{"formula": "Fe2 Hf6 N1", "sg": "P2_1/c, #14", "xc": "r2SCAN meta-GGA", "cell volume per atom [Å³/atom]": 17.5}